Computed values

formula; space group; functional; magnetic moment [μB per atom]
CeHf2ON3; #62; r²SCAN; 0.00
Mn5Ga3; Cmmm; r²SCAN; 0.00
Co4OsPt3; #187; r²SCAN; 1.18
SbTe2; R-3m; r²SCAN+D4; 0.00